## lithium hexafluorotantalate (space group No. 225)
DFT-PBE results
calculated direct band gap: 6.26 eV